Computed values

[DFT-HSE06] interstitial In near the interface of amorphous Al2O3 on amorphous InGa3Zn2O8, 1.7 Å into the amorphous InGa3Zn2O8 from interface 1, bonded to 5 O at charge +3, bonded to 3 O + 1 Zn at charge +1 (remark: one site in one model; one charge is only metastable; the glass itself may hold the carrier; includes a wider rearrangement of the stack; not converged with the cell's size; this method missed its lab check): transition level above valence band of amorphous InGa3Zn2O8 (+3/+2) = 3.45 eV, transition level below conduction band of amorphous InGa3Zn2O8 (+3/+2) = -0.59 eV, transition level above valence band of amorphous Al2O3 (+3/+2) = 3.20 eV, transition level below conduction band of amorphous Al2O3 (+3/+2) = 2.24 eV
[HISS] O_i near the a-HfO2/a-InGa3Zn2O8 interface, d = 0.7 Å from interface 1 into a-HfO2, bonding: 2 O (q = +2), 2 Hf + 2 Zn (q = -2) (remark: one site in one model; a metastable level in HSE06; includes a wider rearrangement of the stack; the same calculation in HSE06 missed its lab check): transition level above valence band of amorphous InGa3Zn2O8 (-1/-2) = 2.06 eV